First-principles data

RuRh2Ga3 intermetallic (P-3m1) / r2SCAN / electrons per atom (filled shells, Ru 4d) 7.6 / band centre from the Fermi level (filled shells, Ru 4d) -2.33 eV / electrons per atom (filled shells, Rh 4d) 8.4 / band centre from the Fermi level (filled shells, Rh 4d) -2.96 eV / electrons per atom (filled shells, Ga 4s) 0.9 / band centre from the Fermi level (filled shells, Ga 4s) -7.94 eV
Ba2MgP2 (Cmc21) / r2SCAN+rVV10 / shear modulus 25.2 GPa / Young's modulus 63.1 GPa / Poisson ratio 0.25 / density 3.97 g/cm³ / hydrostatic bulk modulus 41.8 GPa / universal anisotropy index 0.36
SrRh2IrGa4 intermetallic (R-3m) / r2SCAN / reflectance (450 nm) 39 % / reflectance (550 nm) 52 % / reflectance (633 nm) 50 % / reflectance (650 nm) 50 %
MnSiTe3 (R-3) / r2SCAN+rVV10 / states at Fermi level with spin-orbit coupling 0.39 per eV per atom